Calculated properties

formula & system & theory & remark & internuclear distance of the iodine-tin bond [Å] & I(adsorbate)-Zn(surface) bond distance [Å] & z coordinate relative to the highest non-hydrogen atom of the slab without adsorbate [Å] \\
\hline
hydroxylated wurtzite ZnO(0001), with 5.6 bridging OH per nm² & I atom (in I3Sn; bonded to Sn, and to Zn of the surface; one of 2 alike) of the adsorbed product of the step O-H* + SnI4 → O-SnI3* + HI, coverage 0.92 per nm² & r2SCAN+rVV10 & the slab has an unscreened polarization field; the product may have lower forms & 3.05 & 2.72 & 1.3 \\